Simulation summary

We ran HISS on a vacant Hf site in baddeleyite-type HfO2 (net spin 0 μB at charge -2 and 1 μB at charge -3, in a metastable form at charge -2) (remark: one charge is never the lowest (negative U); a lower electronic state was found; one vibration describes it poorly; such values missed their lab check) and found that its HR factor, q = -2, starting at the q = -3 geometry is 63, its effective harmonic phonon energy of the q = -2 potential energy curve in the -2/-3 configuration coordinate diagram is 46 meV, its HR factor, q = -3, starting at the q = -2 geometry is 170 and its effective harmonic phonon energy of the q = -3 potential energy curve in the -2/-3 configuration coordinate diagram is 28 meV.